BEEF-vdW on rescaled rev-vdW-DF2 geometries run on boron ingress at the Si/Ti-terminated (210) face of TiSi, axes b < c < a, 1.0 B atoms/nm², from its most stable site up to 2.15 Å deep to that 2.15 to 4.3 Å deep (remark: not checked against measurements; run without spin, though it may be magnetic; a host atom moved far off its site) finished: overall barrier (without zero-point energy) = 2.87 eV
rev-vdW-DF2 run on Si(001)-(2×1) surface terminated with hydrogen except at the reaction site, band of the bend of CH bonded to C and Si (the lower in wavenumber of 2 such; one mode per cell) at the reacting site after the step C2H2(g) → C2H2* (at the two atoms of one dimer (bare Si and bare Si)), 2.4 nm² cell (remark: the product may have lower forms) finished: harmonic wavenumber = 676 cm-1
HSE06 on r2SCAN geometries run on amorphous In-Ga oxide (In:Ga = 3:1), In atom (bonded to 6 O; 2.41 Å from the defect) at interstitial H (charge +1; as a hydroxyl; nearest metals In at 2.4 Å, In at 2.4 Å, In at 2.8 Å, In at 2.9 Å and In at 2.9 Å) (remark: such values missed their lab check, which had only other elements; a learned potential made the glass) finished: quadrupole coupling C_Q of ¹¹⁵In = 217 MHz
PBEsol at r2SCAN's lattice run on GaN, N–Sn defect pair (N(i)–Sn(Ga)), charge 0, C1 but nearly Cs symmetry, local vibrational mode: the 3rd highest of 4, in a phonon gap (remark: its lab check passed, but had no case like this) finished: harmonic wavenumber = 501 cm-1
r²SCAN run on amorphous In-Zn oxide (In:Zn = 1:3), In atom (bonded to 6 O; 2.58 Å from the defect) at interstitial H (charge +1; as a hydroxyl; nearest metals Zn at 2.3 Å, Zn at 2.5 Å, Zn at 2.5 Å, Zn at 2.5 Å and In at 2.6 Å) (remark: such values missed their lab check, which had only other elements; a learned potential made the glass) finished: quadrupole coupling C_Q of ¹¹⁵In = 159 MHz, field-gradient asymmetry η = 0.53
r²SCAN run on amorphous indium zinc oxide with an atomic In:Zn ratio of 2:1, In atom (neighbours O at 2.00, 2.13, 2.15, 2.17 and 2.17 Å; nearest metal Zn at 2.98 Å; 4.38 Å from the defect) at an O vacancy holding one H (charge 0; as H on metal; the missing O was bonded to 3 In; nearest metals In at 2.1 Å, In at 2.2 Å, In at 2.8 Å, In at 2.9 Å and In at 3.5 Å) (remark: not checked against measurements; a learned potential made the glass; the structure isn't a minimum in HSE06; this method's Ga and In couplings were 30 to 70% too small in two measured radicals; the isotropic part lacks core polarization; this form is never the stable one in HSE06) finished: isotropic ¹¹⁵In hyperfine coupling = -34.8 MHz, principal ¹¹⁵In hyperfine value (smallest in size) = -33.5 MHz, principal ¹¹⁵In hyperfine value (middle in size) = -34.8 MHz, principal ¹¹⁵In hyperfine value (largest in size) = -36.2 MHz
harmonic transition-state theory on RPBE//rev-vdW-DF2 run on conversion of surface-bound BH3 to surface-bound BH2 and one H adatom on Mo(110) with acac preadsorbed at an areal density of 2.3 nm⁻², 1.75 nm² cell, acac: acetylacetonate (remark: the layer has a lower arrangement that the search missed; the barrier may be too high, as the path starts above the reactants' lowest state) finished: log10 of the forward rate constant in s⁻¹ (200 °C) = 9.4, log10 of the forward rate constant in s⁻¹ (300 °C) = 10.1, log10 of the forward rate constant in s⁻¹ (400 °C) = 10.7
HSE06 run on Al2MgO4 spinel, Ce incorporated on the Mg sublattice (CeMg) (remark: less sure for a partly filled d or f shell; the host's gap may be too narrow; not checked against measurements) finished: transition level above valence band (+2/+1) = 2.62 eV, transition level below conduction band (+2/+1) = 4.56 eV, transition level above valence band (+1/0) = 6.95 eV, transition level below conduction band (+1/0) = 0.23 eV
r2SCAN on HSE06 geometries run on AlN, vacancy–Zr defect pair (VN–ZrAl), charge +1, spin 1/2, about Cs symmetry, nucleus: Zr with 4 N at 2.04 to 2.79 Å, part of the defect and with the most spin (remark: hardly checked against measurements for such a metal; the orbital term is left out, and may be large; the isotropic part lacks core polarization; in a test radical the isotropic part was over 25% off the all-electron value) finished: axial ⁹¹Zr hyperfine coupling b (A∥ = a + 2b) = 15.5 MHz
PBEsol on r2SCAN+rVV10 geometries run on vacuum-separated HfO2 (100) slab containing 6 cation planes and constructed from the non-centrosymmetric orthorhombic structure (space group Pca2_1), polar axis c, with 1 × (O replaced by NH) on each face per 25 Å² cell (remark: not checked against measurements; the bare film is only metastable) finished: energy change from the bare film (per O replaced by NH, taking up NH3 and giving off H2O, negative if favorable) = 0.961 eV
rev-vdW-DF2 run on clean Cu(100) single-crystal surface, ordered monolayer of the alkyne C12H5F17 (R-C≡CH → RCC* + ½ H2, R = 1H,1H,2H,2H-perfluorodecyl), 2.63 molecules per nm², 1 per cell finished: number of gauche bonds in the tails = 0 per cell, mean number of bonds to the surface = 6 per molecule, mean bond length from the molecule's C to the surface's Cu = 2.12 Å
LAK on r2SCAN geometries run on amorphous indium gallium oxide with an atomic In:Ga ratio of 1:1, H atom (neighbours Ga at 1.61 Å (which has 3 O), In at 2.07 Å (5 O); nearest O at 2.57 and 2.65 Å) at an O vacancy holding one H (charge 0; as H on metal; the missing O was bonded to 1 In and 2 Ga; nearest metals Ga at 1.8 Å, In at 2.1 Å, Ga at 2.8 Å, In at 3.5 Å and Ga at 3.7 Å) (remark: not checked against measurements; a learned potential made the glass; it may ionize in a larger cell; this form is never the stable one in HSE06) finished: isotropic ¹H hyperfine coupling = 23.2 MHz, principal ¹H hyperfine value (smallest in size) = 19.6 MHz, principal ¹H hyperfine value (middle in size) = 21.0 MHz, principal ¹H hyperfine value (largest in size) = 29.1 MHz
RPBE run on a regular Hf-O bond near the interface of orthorhombic Hf0.5Zr0.5O2(100) on amorphous Al2O3, 0.0 Å into the amorphous Al2O3 from interface 1, total charge 0, reaction: among the atoms of Hf-O + H2, a step that breaks Hf-O and H-H and forms Zr-H, Al-H and O-H (remark: one path at one site in one model; not checked against measurements) finished: energy of the initial state relative to the neutral site alone and H2 in the gas = 0.69 eV, energy of the final state relative to the neutral site alone and H2 in the gas = 1.45 eV
harmonic transition-state theory on rev-vdW-DF2 run on the reaction Ru(cymene)(tmm)* → Ru(tmm)* + cymene* on Ru(0001) precovered with 3.8 NH per nm², 1.59 nm² cell, cymene: p-cymene, tmm: trimethylenemethane (remark: this method missed its lab check on clean surfaces' barriers; the path may rise further; only an estimate, as no saddle converged; may be too fast, as any rise to the separated fragments isn't counted) finished: log10 of the forward rate constant in s⁻¹ (200 °C) = 1.7, log10 of the forward rate constant in s⁻¹ (300 °C) = 3.9, log10 of the forward rate constant in s⁻¹ (400 °C) = 5.4
HSE06 run on an O vacancy with added 2 F near the interface of SiO2 on the polar faces of 4H-SiC, 5.0 Å into the amorphous SiO2 from interface 1, the Si face, (0001), of 4H-SiC against SiO2 (remark: one site in one model; not checked against measurements) finished: binding energy (positive if bound) relative to 2 free F atoms (charge 0 before and after) = 11.27 eV, binding energy (positive if bound) relative to 2 free F atoms (Fermi level at the VBM of 4H-SiC) = 11.27 eV, binding energy (positive if bound) relative to 2 free F atoms (Fermi level at mid-gap of 4H-SiC) = 11.27 eV, binding energy (positive if bound) relative to 2 free F atoms (Fermi level at the CBM of 4H-SiC) = 11.27 eV
TASK run on an O vacancy with added H and F near the interface of monoclinic HfO2(001) on amorphous SiO2, 0.2 Å into the monoclinic HfO2 from interface 1 (remark: one site in one model; a metastable level in HSE06; the same calculation in HSE06 missed its lab check) finished: transition level above valence band of monoclinic HfO2 (+1/0) = 1.30 eV
rev-vdW-DF2 run on atomic O on the Al/Rh-terminated RhAl(110) surface, 1.3 O atoms/nm², most stable site finished: largest displacement of a host atom = 0.13 Å, strain energy of the host lattice = 0.15 eV
rev-vdW-DF2//r2SCAN+rVV10 run on β-Si3N4(0001) with 6.0 NH2 and 6.0 NH per nm², reaction N-Zr(NMe2)3* + NH3 + NH3 → N-Zr(NH2)(NMe2)2* + HNMe2 + NH3 (co-reactant's ligand exchange; following N-H* + Zr(NMe2)4 → N-Zr(NMe2)3* + HNMe2; the grafted Zr is bonded to one NH and one NH2 of the surface), 1.50 nm² cell (remark: not checked against measurements) finished: reaction energy (from the separated reactants to the separated products) = 0.21 eV, reaction energy (from the separated reactants to the separated products, at the best site found) = -0.02 eV, reaction energy (from the separated reactants to the adsorbed products, before desorption) = -0.61 eV, desorption energy of both gaseous products = 0.82 eV
rev-vdW-DF2 run on elementary step Ir(acac)* + H* → Ir* + Hacac* on the Ir(211) surface, Hacac: acetylacetone (enol), acac: acetylacetonate (remark: the saddle is only one stage's, and another may be higher; DFT didn't follow the whole path) finished: O-H distance in the transition state (forming bond) = 1.37 Å, magnitude of the transition state's imaginary frequency (rigid slab) = 1167 cm-1, net Bader charge on the adsorbate in the transition state = -0.15 e
LAK ΔSCF on r2SCAN geometries run on amorphous gallium zinc oxide with an atomic Ga:Zn ratio of 2:1, Ga atom (neighbours O at 1.80, 1.87, 1.88 and 1.88 Å; nearest metal Ga at 2.87 Å; 2.11 Å from the defect) at an O vacancy (charge +2; the missing O was bonded to 2 Ga and 2 Zn; nearest metals Ga at 2.1 Å, Zn at 2.2 Å, Ga at 2.4 Å, Ga at 3.5 Å and Zn at 3.5 Å) (remark: not checked against measurements; a learned potential made the glass; includes a lasting rearrangement of the glass; without the cell's charged background, about 0.2 eV higher per unit of positive charge) finished: core-level Ga 2p binding-energy shift (relative to its element's mean in the defect-free film) = 0.44 eV
r2SCAN+rVV10//rev-vdW-DF2 run on elementary step Mo(NH2)(CO)4* → Mo(NH2)(CO)3* + CO* on the Mo/N termination of β-Mo2N(001) (remark: this method puts whole depositions too far uphill; a ligand is bound by another atom than usual) finished: reaction energy (each species adsorbed separately) = 0.12 eV
PBEsol on HSE06 geometries run on GaP, Zn–Mg defect pair (ZnGa–MgGa), charge -1, spin 1/2, about Cs symmetry, nucleus: P with 2 Ga at 2.32 Å, 1 Zn at 2.36 Å and 1 Mg at 2.52 Å, with the most spin (remark: probably depends on the cell's size) finished: net spin on the atom (in its Voronoi cell) = 0.182 electrons
r2SCAN+rVV10 run on clean GaAs(001)-c(4×4)α, reaction CCl4(g) → CCl3* + Cl* (dissociative adsorption; CCl3 goes to the As atom and Cl to the Ga atom) at the two atoms of one dimer (bare Ga and bare As), the dimer is the middle one of its block, 1.28 nm² cell finished: C-As distance at the transition state (a bond that the reaction forms) = 4.22 Å, Cl-Ga distance at the transition state (a bond that the reaction forms) = 2.36 Å, C-Cl distance at the transition state (a bond that the reaction breaks) = 2.21 Å, lower bound on the transition state's imaginary frequency = 253 cm-1
LC-ωPBE-D3(BJ)/SMD//B3LYP-D4 run on the aqueous cleavage of the Si-O bond of Si(OH)3-OH by water (helped by ethylenediamine), 3 further explicit waters, etchant at 1 mol/L, an alternative to the lowest path found, associative path (remark: this method missed its lab check) finished: Gibbs energy barrier at 25 °C (largest rise from the reactants or any minimum reached first) = 57.5 kJ/mol